Simulation summary

formula & case & functional & restoring force on WF2 at 16.32 fs [eV/Å] & restoring force on WF2 at 33.66 fs [eV/Å] & restoring force on WF2 at 54.76 fs [eV/Å] & restoring force on WF2 at 79.75 fs [eV/Å] & restoring force on WF2 at 108.87 fs [eV/Å] & restoring force on WF2 at 141.99 fs [eV/Å] \\
\hline
initially clean W(110) with 7.1 F atoms added per nm² & recoil ejection of WF2 from the surface, kick along the outward normal to the group WF2 as a whole with ligands that it shared with its neighbours, which has 10 W-W and 3 F-W bonds to the surface and whose W lies 1.55 Å below the highest atom, 0.85 nm² cell at 0 K, one trajectory after a recoil of 12.25 eV & r2SCAN molecular dynamics & 5.21 & 4.73 & 3.24 & 3.78 & 2.04 & 0.90 \\